LAK gives orthorhombic Ru₄YLaSi₄ (space group Cmmm, no. 65) (remark: doubtful: it includes the strain energy of another functional's geometry) a mixing energy relative to LaRu₂Si₂ and YRu₂Si₂ in the I4/mmm structure of 10.38 meV/atom.